DFT results

With r2SCAN+rVV10, we obtain for non-crystalline HfO2-SiO2-Al2O3 (29.2 mol% SiO2 and 8.1 mol% Al2O3, balance HfO2) (remark: a learned potential made the glass; this method failed its lab check; its conductivities tend to be low) a Allen-Feldman thermal conductivity (600 K) of 0.839 W/(m K).
Calculations on a-Si11Ti33Zr56 with r2SCAN (remark: a learned potential made the glass; this method failed its lab check) yield a total thermal conductivity (100 K) of 1.89 W/(m K), a total thermal conductivity (150 K) of 2.66 W/(m K), a total thermal conductivity (200 K) of 3.40 W/(m K), a total thermal conductivity (250 K) of 4.13 W/(m K), a total thermal conductivity (400 K) of 6.35 W/(m K) and a total thermal conductivity (500 K) of 7.85 W/(m K).
Calculations on non-crystalline Si0.81Ca0.19O1.81 with r2SCAN+rVV10 (remark: a learned potential made the glass; the cells have voids; this method failed its lab check; its conductivities tend to be low) yield a Allen-Feldman thermal conductivity (600 K) of 1.03 W/(m K).
With r2SCAN+rVV10, we obtain for amorphous Ge28Te66Se6 (remark: a learned potential made the glass) a density of 5.328 g/cm³, a Young's modulus of 21.365 GPa, a mean coordination of 2.623, a mean bond length of 2.654 Å and a formation energy of 0.042 eV/atom.